Fr$_2$KCu$_2$Cl$_6$ in C2/m, #12
functional: r2SCAN+rVV10
Cu 3d partial density of states at the Fermi level per eV per Cu atom: 2.36
Cl 3p partial density of states at the Fermi level per eV per Cl atom: 0.41

Ca$_2$Pd$_2$Bi in Immm, #71
functional: DFT (r2SCAN)
Ca 3d partial density of states at the Fermi level per eV per Ca atom: 0.18
Pd 4d partial density of states at the Fermi level per eV per Pd atom: 0.34
Bi 6s partial density of states at the Fermi level per eV per Bi atom: 0.024
Bi 6p partial density of states at the Fermi level per eV per Bi atom: 0.51

Ti2CO in I41/amd
functional: DFT (r2SCAN)
Ti 3d partial density of states at the Fermi level per eV per Ti atom: 0.66
C 2p partial density of states at the Fermi level per eV per C atom: 0.059
O 2p partial density of states at the Fermi level per eV per O atom: 0.092

Pd6PtGa2 in Fmmm
functional: DFT (r2SCAN)
Pd 4d partial density of states at the Fermi level per eV per Pd atom: 0.36
Pt 5d partial density of states at the Fermi level per eV per Pt atom: 0.59
Ga 4s partial density of states at the Fermi level per eV per Ga atom: 0.12
Ga 4p partial density of states at the Fermi level per eV per Ga atom: 0.19

Eu4As2O in I4/mmm
functional: r2SCAN+rVV10
Eu 5d partial density of states at the Fermi level per eV per Eu atom: 0.044
Eu 4f partial density of states at the Fermi level per eV per Eu atom: 0.087
As 4s partial density of states at the Fermi level per eV per As atom: 0.003
As 4p partial density of states at the Fermi level per eV per As atom: 0.021
O 2p partial density of states at the Fermi level per eV per O atom: 0.017

La$_2$In$_3$Sn$_3$ in Pmmm, #47
functional: DFT (r2SCAN)
La 5d partial density of states at the Fermi level per eV per La atom: 0.46
La 4f partial density of states at the Fermi level per eV per La atom: 0.15
In 5s partial density of states at the Fermi level per eV per In atom: 0.12
In 5p partial density of states at the Fermi level per eV per In atom: 0.32
Sn 5s partial density of states at the Fermi level per eV per Sn atom: 0.063
Sn 5p partial density of states at the Fermi level per eV per Sn atom: 0.37

BaRhS2 in Cmcm
functional: r2SCAN+rVV10
Ba 5d partial density of states at the Fermi level per eV per Ba atom: 0.079
Rh 4d partial density of states at the Fermi level per eV per Rh atom: 1.00
S 3p partial density of states at the Fermi level per eV per S atom: 0.35

TaMnIr$_2$ in I4/mmm, #139
functional: DFT (r2SCAN)
Ta 5d partial density of states at the Fermi level per eV per Ta atom: 0.32
Mn 3d partial density of states at the Fermi level per eV per Mn atom: 0.23
Ir 5d partial density of states at the Fermi level per eV per Ir atom: 0.17